DFT results

compound, symmetry, theory, result
LiAl₂NbO₆, R3, DFT-PBEsol, static dielectric constant 15.0
CdZr₃O, Cmcm, TM, DOS within ~0.2 eV of E_F 0.637 states/eV per atom